## Al2BAs3 (I-4m2)
DSH results
calculated band gap Eg: 1.62 eV

## OsTeSe (Pmn21), in the unit cell of FeTeSe
evGW@r2SCAN results
calculated band gap Eg: 0.90 eV

## Fr2Ga2Sb2O (C2/m)
HSE06 results
calculated band gap Eg: 0.81 eV

## strontium calcium bismuth oxide (Sr3Ca2Bi2O2) (P-4m2)
HSE06 results
calculated band gap Eg: 1.20 eV

## Sr2NH (P-3m1)
HSE06 results
calculated band gap Eg: 2.63 eV

## SiH3Br (Cmc21)
evGW@r2SCAN results
calculated band gap Eg: 8.82 eV

## Ag3SO4F (P-43m), ε = -3% along [110], all other strain components zero
HSE06 results
calculated band gap Eg: 2.59 eV

## rubidium lithium scandium arsenide (RbLi2ScAs2) (P-3m1)
HSE03 results
calculated band gap Eg: 1.31 eV

## MgHg2SSe2 (Cmc21)
TM results
calculated band gap Eg: 0.59 eV

## Sn2PtS4Se2 (C2/m), -1% (100) biaxial strain
evGW@r2SCAN results
calculated band gap Eg: 1.62 eV

## LaCo2Ge2 (I4/mmm)
HISS results
calculated band gap Eg: 0.00 eV

## h-BN, uniaxial strain ∥ [11-20]: +1%
EV93 results
calculated band gap Eg: 4.53 eV
measured: unstrained BN (hexagonal, P63/mmc): band gap = 6.4 eV (approximate)

## lead magnesium oxide (PbMgO2) (Pnma), under an applied pressure of 8 GPa
HSE06 results
calculated band gap Eg: 2.51 eV

## Y3TaN4 (Cmmm)
r2SCAN results
calculated band gap Eg: 0.00 eV

## ZrSi (F-43m)
HSEsol results
calculated band gap Eg: 0.38 eV
measured: ZrSi (B27, Pnma): band gap = 0 eV (metallic, no gap)

## In3GaSe2S2 (R3m), -1% (0001) biaxial strain
r2SCAN+D3(BJ) results
calculated band gap Eg: 1.32 eV